Simulation summary

## V_O near the Al2O3/GaAs(001) interface (Ga-terminated GaAs), 5.9 Å into the amorphous Al2O3 from interface 2, the lower cation-terminated (001) face of GaAs against Al2O3, at a site bonded to 3 Al
DFT-HSE06 results
remark: one site in one model
net spin moment of the cell at charge 0: 0.00 μB
shortest Al···Al separation across the vacancy, charge state 0: 2.75 Å

## α-Al2O3 (0001) (hydroxylated, bridging OH: 15.3 nm⁻²), N atom (in a molecule with no bond to the surface; bonded to H and 2 Si; donating an H bond to O) of intact adsorbed SiMe3(NHSiMe3), coverage 0.73 × 10¹⁴ cm⁻²
PBEsol ΔSCF on r2SCAN+rVV10 geometries results
remark: not checked against measurements
N 1s BE shift relative to N bonded to H and 2 Si in gaseous SiMe3(NHSiMe3): -1.17 eV

## wurtzite GaN [P63mc], Ca substitutional on Ga complexed with a Ca substitutional on Ga, charge -1, spin 1/2, about Cs symmetry, nucleus: Ga with 4 N at 1.94 to 1.96 Å, 3.36 Å from the atom with the most spin
DD-PBE0 on HSE06 geometries results
e²qQ/h for ⁶⁹Ga: 4.04 MHz
integrated spin magnetization in the atom's Voronoi volume: -0.002 electrons

## (101) surface of α-cristobalite SiO2 with 4.9 Q³ silanols/nm², band of the symmetric C-H stretch of CH2 bonded to C and Ru (2 modes per cell) at the reacting site after the step O-H* + Ru(EtCp)(dmpd) → O-Ru(dmpd)* + EtCpH (dmpd = 2,4-dimethylpentadienyl), 1.6 nm² per periodic cell
r2SCAN+rVV10 results
remark: such values missed their lab check in r2SCAN+rVV10; the product may have lower forms
ν̃_harm of the band's lowest-wavenumber component: 3057 cm-1
highest harmonic frequency in the band: 3077 cm-1

## hydroxylated hexagonal La2O3(0001), with 10.0 OH per nm², reaction O-H* + HfCp(NMe2)3 → O-Hf(C5H5)(NMe2)2* + HNMe2 (first ligand exchange), 1.20 nm² cell
r2SCAN+rVV10 results
final length of the Hf-O bond formed in the reaction: 1.92 Å

## a-GaZnO (Ga:Zn = 1:1), O atom (of a hydroxyl; neighbours Ga at 1.83 Å (which has 4 O), Zn at 2.00 Å (4 O); H at 1.035 Å; 1.04 Å from the defect) at interstitial H (charge +1; as a hydroxyl; nearest metals Ga at 2.3 Å, Zn at 2.3 Å, Ga at 2.4 Å, Ga at 2.6 Å and Zn at 2.8 Å), spectral broadening 1 eV, measured ZnO peak used as the energy calibration standard
r2SCAN with a full core hole results
remark: not checked against measurements; a learned potential made the glass
absolute height of the 1st of 2 peaks in the oxygen K-edge absorption spectrum: 0.98 Mb
maximum cross-section σ_max of O K-edge absorption peak 2 of 2: 1.48 Mb

## a-InZnO (In:Zn = 5:1), O atom (bonded to 3 In and 1 Zn; 3.18 Å from the defect) at interstitial H (charge +1; as a hydroxyl; nearest metals In at 2.6 Å, In at 2.6 Å, In at 2.6 Å, In at 2.8 Å and Zn at 2.8 Å)
HSE06 on r2SCAN geometries results
remark: such values missed their lab check; a learned potential made the glass; includes a lasting rearrangement of the glass
nuclear quadrupole coupling constant C_Q of ¹⁷O: -2.39 MHz

## the gas-phase abstraction W(CH3)6 + H → W(CH2)(CH3)5 + H2
ωB97X-D3(BJ) results
activation entropy at 298 K and 1 bar relative to the separated reactants on the doublet surface: -90.1 J/(mol K)
ΔZPVE from the separated reactants to the doublet TS: -5.9 kJ/mol

## MgZnO2 (Pmc21) with 6.25% of the Zn sites occupied by Al (1.3×10²¹ cm⁻³), long-range-ordered alloy, regularly spaced neutral dopants, constrained to the pristine r2SCAN cell, no SO coupling
LAK on r2SCAN geometries results
remark: not checked against measurements
electron Fermi energy referenced to the conduction band edge: 1.077 eV

## 4H-SiC(000-1):H (one H per top C atom) following adsorption of 24.4 O per square nanometre, reaction O(g) → O(surface), 0.98 nm² slab cell
HSE06//r2SCAN+rVV10 results
remark: r2SCAN+rVV10 missed its lab check on metals; a rebuilt layer, which a real surface needn't reach; on the hexagonally stacked one of this polytype's two terraces
average reaction energy from zero to this coverage: -5.73 eV

## Si0.5Ge0.5(100)-(2×1), with one H on each dimer atom, then modified (added O: 13.1 per nm²), recoil ejection of SiO from the surface, kick along the outward normal to the group SiO as a whole with ligands that it shared with its neighbours, which has 3 Si-O and 1 O-Si bonds to the surface and whose Si lies 4.83 Å below the highest atom, 1.22 nm² cell at 0 K, one trajectory after a recoil of 22.4 eV
r2SCAN molecular dynamics results
potential energy gain after 224.56 fs: 15.32 eV

## amorphous phase of In-Ga-Zn-O with 2:1:1 cation stoichiometry, Ga atom (bonded to 5 O; 3.44 Å from the defect) at interstitial H (charge -1; as H on metal; nearest metals In at 1.8 Å, In at 2.1 Å, In at 2.8 Å, Ga at 3.1 Å and In at 3.2 Å)
HSE06 on r2SCAN geometries results
remark: such values missed their lab check; a learned potential made the glass; usually not the lowest form at this charge
⁷¹Ga quadrupolar coupling constant C_Q: -12.7 MHz

## the reaction cyclo[CCH2CH2CHCHCH2CH2CH]* → cyclo[CCCH2CH2CHCHCH2CH2]* + H* on Ir(100)
optB88-vdW//rev-vdW-DF2 results
remark: not checked against measurements
reaction energy relative to isolated adsorbed species, without coadsorbate interactions: -0.70 eV

## aqueous reaction H2O + C6H10O3Si2 (SMILES O[Si](O)(O[SiH3])c1ccccc1) → SiH3(OH) + C6H8O3Si (SMILES O[Si](O)(O)c1ccccc1), solutes in molecular (undissociated) form, 1 M in pure water, implicit solvation only
DLPNO-CCSD(T)/CBS//B3LYP-D4 plus ωB97M-V/SMD solvation results
remark: checked against only a few measurements
Gibbs free energy change for the reaction at 25 °C: 7.6 kJ/mol

## (Ca, Ta) co-doped monoclinic HfO2 (P21/c) with 6.25% Ca and 12.5% Ta on the cation sites, 0 GPa, Hf26Ta4Ca2O64 quasirandom supercell, single configuration
DFT-r2SCAN results
remark: not checked against measurements
mean electronic dielectric constant: 4.61

## bond cleavage in CH3OH* to yield CH2OH* and H* on Ru(10-15) with an acetylacetonate adlayer of 1.8 ligands nm⁻², 1.69 nm² cell, acac: acetylacetonate
rev-vdW-DF2 results
remark: not checked against measurements
reaction energy relative to isolated adsorbed species, without coadsorbate interactions: -0.13 eV